First-principles data

Within DFT-PBEsol, ordered Ba$_{0.5}$Sr$_{0.5}$O$_{2}$ (C2/m, #12) (superlattice with 2/2 periodicity) is found to have an average electron effective mass of 1.10 mₑ. Al2PAs (P-4m2) was studied in DFT (LDA), where its average electron effective mass equals 0.29 mₑ. ordered In$_{0.5}$Al$_{0.5}$As$_{0.5}$Sb$_{0.5}$ (Pmm2, #25) was studied in DFT-PBEsol (remark: doubtful: the gap is so narrow that the bands may be inverted), where its average electron effective mass equals 0.04 mₑ. MgCdGe2As4 (P2221) (2 + 2 superlattice) was studied in DFT-r2SCAN, where its average electron effective mass equals 0.06 mₑ. InBN2 (P3m1) was studied in DFT-PBE, where its average electron effective mass equals 0.16 mₑ. Within revPBE, CdMgZn2Se2S2 (P3m1) (4 + 4 superlattice) is found to have an average electron effective mass of 0.14 mₑ. SrO$_{2}$ (strontium peroxide) (I4/mmm, #139) was studied in DFT-r2SCAN, where its average electron effective mass equals 0.60 mₑ. Within DFT-PBEsol, YScIn$_{2}$Al$_{2}$N$_{6}$ (P3m1, #156) (superlattice with 1/1 periodicity) is found to have an average electron effective mass of 0.51 mₑ. Within DFT-r2SCAN, Hf2GeSiO8 (I-4) is found to have an average electron effective mass of 1.33 mₑ. Within DFT-PBE, ordered Cd$_{0.5}$Zn$_{0.5}$Se$_{0.25}$Te$_{0.75}$ (Pmm2, #25) is found to have an average electron effective mass of 0.06 mₑ. Within PBE+rVV10L, PdBrCl (Cc, #9) (superlattice with 1/1 periodicity) is found to have an average electron effective mass of 0.66 mₑ. ordered Cd$_{0.25}$Mg$_{0.25}$Zn$_{0.5}$Se (P$\bar{4}$2m, #111) was studied in vdW-DF, where its average electron effective mass equals 0.12 mₑ.